Calculations on a Zn atom (bonded to 4 O; 3.09 Å from the defect) at an O vacancy holding two H (charge 0; as two H on metals; the missing O was bonded to 2 Ga and 2 Zn; nearest metals Ga at 1.9 Å, Zn at 2.3 Å, Zn at 2.7 Å, Zn at 3.0 Å and Ga at 3.0 Å) in a-Ga-Zn-O (cation ratio Ga:Zn = 1:1) with r²SCAN (remark: such values missed their lab check; a learned potential made the glass) yield a quadrupole coupling C_Q of ⁶⁷Zn of 15.3 MHz and a field-gradient asymmetry η of 0.50.